Computed values

At the DFT-r2SCAN level, tetragonal Hf4Ni15Al (P4/mmm) shows a net magnetization of 0.01 Bohr magnetons per atom. According to DFT-r2SCAN, tetragonal Ni2RhPt (P4/mmm) has an intensity reflection coefficient at 450 nm of 68 %, an intensity reflection coefficient at 550 nm of 72 %, an intensity reflection coefficient at 633 nm of 72 % and an intensity reflection coefficient at 650 nm of 73 %. According to DFT-r2SCAN, ScVFe4 (F-43m) has a net magnetization of 1.03 Bohr magnetons per atom. According to DFT-r2SCAN, tetragonal La2ScPd2 (P4/mbm) has a λ at the reflectance dip of 400 nm and a reflectance R(λ_dip) of 44 %. According to r2SCAN+U+rVV10, monoclinic RbAgMnCl5 (C2/c) has a valence-band hole effective mass at an angle of 7° to c of 2.4 mₑ, a mh* along b of 6.9 mₑ and a hole eff. mass (7° from bc-plane normal) of 13 mₑ. At the DFT-HSE06 level, monoclinic Y2ThUAs4 (P2/m) shows a calculated Eg of 0.00 eV. At the r2SCAN+rVV10 level, monoclinic Na2NdPmTe4 (P2/m) (remark: 4f levels left out) shows an energy above the convex hull of 0.0 meV per atom, a ρ of 5.38 g/cm3 and a heat of formation with spin-orbit effects included of -1.566 eV atom⁻¹. According to r2SCAN+U, monoclinic Na2CuCoF6 (P21/c) has an energy above the convex hull of 12 meV per atom and a ρ of 4.05 g/cm3. According to r2SCAN+rVV10, orthorhombic Rb2KAgCl4 (Cmcm) has a n(Rb 4p) per atom summed over filled states of 6.0, a band center ε_4p − E_VBM of occupied Rb states of -8.84 eV, a n(K 3p) per atom summed over filled states of 6.0, a band center ε_3p − E_VBM of occupied K states of -12.12 eV, a n(Ag 4d) per atom summed over filled states of 9.9 and a band center ε_4d − E_VBM of occupied Ag states of -1.63 eV. According to DFT-r2SCAN, monoclinic ordered Hf0.5Zr2.5C2 (C2/m) has a hyperbolic spectral bandwidth Δ(ħω) of 0.00 eV and a mean imaginary part of the interband dielectric function from 800 to 2500 nm of 30. According to DFT-r2SCAN, L21 Pd2HfAl has an average Pd Bader charge of -1.49 e, an average Hf Bader charge of 1.77 e and an average Al Bader charge of 1.20 e. At the r2SCAN+rVV10 level, monoclinic C15H13N3 (P21) shows a n(C 2p) per atom summed over filled states of 2.9, a band center ε_2p − E_VBM of occupied C states of -4.55 eV, a n(H 1s) per atom summed over filled states of 0.7, a band center ε_1s − E_VBM of occupied H states of -5.60 eV, a n(N 2p) per atom summed over filled states of 3.1 and a band center ε_2p − E_VBM of occupied N states of -4.40 eV. According to DFT-r2SCAN, Hf2NbCo (P4/mmm) has a magnetic polarization J of 0.14 T and a spin polarisation at the Fermi level of 2 %. According to DFT-r2SCAN, rhombohedral Ba7Al(BO3)6 (R-3) has a bare plasma frequency ωpl of 0.42 eV, an RMS Fermi velocity of 0.53 ×10⁵ m/s, a product of electrical resistivity ρ and carrier mean free path λ of 164 ×10⁻¹⁶ Ω m², a smallest intraband plasma frequency of 0.41 eV, a maximum plasma energy ħω_p of 0.44 eV and a resistivity–mean free path product along the best axis of 150 ×10⁻¹⁶ Ω m². At the DFT-r2SCAN level, LaNb2Ru2 (I4/mmm) shows a volume of 20.9 Å3/atom. According to r2SCAN+rVV10, YInBi (I4/mmm) has a n(Y 4d) per atom summed over filled states of 2.1, an occupied Y 4d band centre relative to EF of -2.33 eV, a n(In 5s) per atom summed over filled states of 1.3, an occupied In 5s band centre relative to EF of -5.21 eV, a n(In 5p) per atom summed over filled states of 1.9 and a n(Bi 6s) per atom summed over filled states of 1.6. According to DFT-r2SCAN, hexagonal lanthanum dialuminide (P63/mmc) has an optical absorption per unit volume of a small spherical particle in water between 400 and 700 nm of 12 μm²/μm³ and an optical absorption per unit volume of a small spherical particle in water between 700 and 1350 nm of 4.0 μm²/μm³. According to DFT-r2SCAN, WO3 (P4/nmm) has a 11 component of the elastic stiffness tensor in Voigt notation of 354 GPa, a 12 component of the elastic stiffness tensor in Voigt notation of 196 GPa, a 13 component of the elastic stiffness tensor in Voigt notation of 89.5 GPa, a 33 component of the elastic stiffness tensor in Voigt notation of 178 GPa, a 44 component of the elastic stiffness tensor in Voigt notation of 60.7 GPa and a 66 component of the elastic stiffness tensor in Voigt notation of 285 GPa. At the r2SCAN+U level, orthorhombic NaNp2F9 (Pnma) shows an energy above the convex hull of 0.0 meV per atom and a ρ of 6.66 g/cm3. According to DFT-r2SCAN, orthorhombic TaRhPt2 (Amm2) has an optical absorption per unit volume of a small spherical particle in water between 400 and 700 nm of 6.9 μm²/μm³ and an optical absorption per unit volume of a small spherical particle in water between 700 and 1350 nm of 2.6 μm²/μm³. According to r2SCAN+rVV10, hexagonal CaBi (P63/mmc) has a bare plasma frequency ωpl of 4.68 eV, an RMS Fermi velocity of 10.5 ×10⁵ m/s, a product of electrical resistivity ρ and carrier mean free path λ of 27.7 ×10⁻¹⁶ Ω m², a smallest intraband plasma frequency of 1.57 eV, a maximum plasma energy ħω_p of 7.80 eV and a resistivity–mean free path product along the best axis of 11.5 ×10⁻¹⁶ Ω m². At the r2SCAN with spin–orbit coupling level, Li2BaAsH (Cmcm) shows a SOC-induced valence-band spin splitting of 0.00 meV, a valence-band spin-splitting strength αv of 0.00 eV Å, a spin splitting of the conduction band of 0.00 meV and a linear spin-splitting coefficient of the conduction band of 0.00 eV Å. At the r2SCAN+rVV10 level, monoclinic C4H14CuK2N6O8 (P21/c) shows a density of states effective mass for electrons of 16 mₑ, an effective DOS Nc (T = 300 K) of 1.6e+21 cm⁻³, a separation between the lowest conduction band and the next one of the same spin of 0.00 eV, an energy separation to the opposite-spin conduction band minimum of 1.64 eV, a hole DOS effective mass of 21 mₑ and a Nv at 300 K of 2.5e+21 cm⁻³. At the r2SCAN+rVV10 shifted to the HSE06 gap level, Ho(OH)2Cl (P21/m) shows a n(589 nm) nearly ⊥ bc of 1.79, a nb(589 nm) of 1.84 and a refractive index at 589 nm at 6° to the c axis of 1.85. At the DFT-r2SCAN level, monoclinic ordered VW1.5Mo0.5 (C2/m) shows an average V Bader charge of 0.60 e, an average W Bader charge of -0.30 e and an average Mo Bader charge of -0.30 e. At the DFT-r2SCAN level, orthorhombic Ni5PdGa2 (Pbam) shows a volume of 11.7 Å3/atom. At the DFT-r2SCAN level, rhombohedral GaZr2(PO4)3 (R-3c) shows a n(P 3p) per atom summed over filled states of 1.0, a band center ε_3p − E_VBM of occupied P states of -5.30 eV, a n(O 2p) per atom summed over filled states of 5.0 and a band center ε_2p − E_VBM of occupied O states of -2.96 eV. According to DFT-r2SCAN, monoclinic BaPt2GeSb (P21/m) has an imaginary dielectric function ε2 (interband only) at 3 eV of 6.3 and an imaginary dielectric function ε2 (interband only) at 5 eV of 7.7. At the DFT-r2SCAN level, V2MnCoIr2Al2 (P-4m2) shows an imaginary dielectric function ε2 (interband only) at 0.5 eV of 71, an imaginary dielectric function ε2 (interband only) at 0.75 eV of 42, an imaginary dielectric function ε2 (interband only) at 1 eV of 23, an imaginary dielectric function ε2 (interband only) at 1.25 eV of 21, an imaginary dielectric function ε2 (interband only) at 1.5 eV of 18 and an imaginary dielectric function ε2 (interband only) at 2 eV of 18. According to r2SCAN shifted to the HSE06 gap with spin–orbit coupling, trigonal Bi3SeCl7 (P3m1) has a long-wavelength refractive index of 2.31, an ε∞ of 5.35, a refractive index at 589 nm of 2.52, a zero-frequency electronic birefringence Δn(0) of 0.115, a double refraction for 589 nm light of 0.170 and an optical absorption edge at 1 μm⁻¹ (direct transitions only) of 2.75 eV. At the DFT-r2SCAN level, Y5Ni2 (C2/c) shows a worst-axis ρ0λ of 29.6 ×10⁻¹⁶ Ω m². At the DFT-r2SCAN level, Hf3Cu4Si4 (Immm) shows an unscreened free-electron (Drude) plasma energy of 3.66 eV, a minimum unscreened plasma energy over polarizations of 3.29 eV, a lowest plasmon excitation energy of 18.43 eV, a solar absorptance of an opaque sample of 48 %, a daylight transmittance of a 10 nm film of 21 % and a hyperbolic spectral bandwidth Δ(ħω) of 0.00 eV.